{"compound": "O vacancy decorated with 2 H atoms near the amorphous Al2O3/amorphous InGaZnO4 interface", "system": "1.5 Å into the a-InGaZnO4 from interface 1", "method": "DFT (r2SCAN)", "remark": "one site in one model; a metastable level in HSE06; the glass itself may hold the carrier; the passivant doesn't stay bonded at the defect; the same calculation in HSE06 missed its lab check", "(+3/+2) charge transition level above the a-InGaZnO4 VBM [eV]": 0.27}
{"compound": "V_O defect in the interface region of a-SiO2 on a-InGaZnO4, interface model 2", "system": "3.4 Å into the a-InGaZnO4 from interface 2", "method": "TASK", "remark": "one site in one model; a metastable level in HSE06; the glass itself may hold the carrier; includes a wider rearrangement of the stack; a lower structure may be missing; the same calculation in HSE06 missed its lab check", "(+2/+1) charge transition level above the a-InGaZnO4 VBM [eV]": 1.49}